GGA-PBEsol predicts that a neutral silicon-site vacancy (site 3 of 6) in Ge$_2$Si$_3$ in Cm, monoclinic (30-atom host supercell, Si-rich regime) has a formation energy of 3.28 eV.